DFT results

compound & symmetry & system & functional & computed smallest valence-to-conduction band gap at the same k-point [eV] \\
\hline
Al$_2$LuO$_6$Y & P$\bar{3}$m1 & at 20 GPa & PBE0 & 7.192 \\
GeN$_2$OSi & Cm & -1.5% uniaxial strain along [100], other dimensions held & RPBE+D3 & 3.615 \\
MgSnO2 & Pm & at 7.5 GPa & HSE06@PBE & 1.914 \\
O$_6$PbSnZr$_2$ & P4/mmm & - & GGA-PBE & 2.040 \\
LiO$_2$Sb & P3m1 & - & LDA & 0.918 \\
ordered Hf$_{0.5}$Zr$_{0.5}$S$_2$ & P$\bar{3}$m1 & - & HSE & 2.299 \\
N$_2$RbScZn & P$\bar{4}$m2 & - & GW (G0W0 from PBE) & 2.662 \\
Sc2InAlN4 & P2/m & -1% biaxial strain in the (001) plane & HSE & 2.657 \\